Computed values

Calculations on Ti2TaMoSe8 [Pmm2] (+2.4% biaxial strain in the (010) plane, other dimensions held) with rev-vdW-DF2 yield a mean distance to the closest neighbouring atom of 2.589 Å, a shortest Se–X distance (X in the first shell) of 2.586 Å and a distance from Se to its farthest first-shell neighbor of 2.622 Å.
With PBEsol, we obtain for pre-perovskite PbTiO3 [I4/m] (+2% biaxial strain in the (110) plane, other dimensions held) a mean distance to the closest neighbouring atom of 1.923 Å, a shortest Pb–X distance (X in the first shell) of 2.228 Å and a distance from Pb to its farthest first-shell neighbor of 2.617 Å.
With PBEsol, we obtain for Ta3Al [Pm-3n] (on the lattice of W3Al) a mean distance to the closest neighbouring atom of 2.550 Å and an average distance from the Ta site to its 14 nearest neighbors of 2.879 Å.
Calculations on orthorhombic SrRuO3 [Imma] (under biaxial strain of +1.5% in the (001) plane, other dimensions fixed) with PBE yield a mean distance to the closest neighbouring atom of 2.119 Å, a shortest Ru–X distance (X in the first shell) of 2.021 Å and a distance from Ru to its farthest first-shell neighbor of 2.032 Å.
Calculations on a sheet of InSbSeTe2 with PBE yield a mean distance to the closest neighbouring atom of 2.957 Å, a separation of the outermost nuclei along the surface normal of 6.830 Å, a lattice constant a of 4.239 Å and an average distance from the In site to its 6 nearest neighbors of 2.956 Å.
Calculations on a two-dimensional structure of SnTiO3 (in the SnHfO3 lattice) with PBEsol yield a mean distance to the closest neighbouring atom of 2.036 Å, a separation of the outermost nuclei along the surface normal of 4.046 Å and an average distance from the Ti site to its 6 nearest neighbors of 1.998 Å.
Calculations on trigonal LaScO3 [P3m1] (in the LaYO3 lattice) with PBEsol yield a mean distance to the closest neighbouring atom of 2.197 Å and an average distance from the Sc site to its 4 nearest neighbors of 2.130 Å.
With r2SCAN+rVV10, we obtain for tetragonal ordered Cd0.5Zn0.5O [P4mm] (in the SnZnO2 lattice) a mean distance to the closest neighbouring atom of 2.005 Å.
With PBE, we obtain for tetragonal AgBiO2 [P4mm] (in the AuBiO2 lattice) a mean distance to the closest neighbouring atom of 2.285 Å and an average distance from the Ag site to its 4 nearest neighbors of 2.343 Å.
With rev-vdW-DF2, we obtain for SnNbMoSe6 [P3m1] (on the lattice of SnVMoSe6) a mean distance to the closest neighbouring atom of 2.626 Å and an average distance from the Nb site to its 6 nearest neighbors of 2.623 Å.
Calculations on alpha-BiFeO3 (-3% [1-100] uniaxial strain, lateral dimensions fixed) with PBEsol yield a mean distance to the closest neighbouring atom of 1.997 Å, a shortest Bi–X distance (X in the first shell) of 2.306 Å and a distance from Bi to its farthest first-shell neighbor of 2.422 Å.
Calculations on rhombohedral Na2SnWO6 [R-3] (under biaxial strain of +1.5% in the (0001) plane, other dimensions fixed) with PBEsol yield a mean distance to the closest neighbouring atom of 2.041 Å, a shortest Na–X distance (X in the first shell) of 2.430 Å and a distance from Na to its farthest first-shell neighbor of 2.430 Å.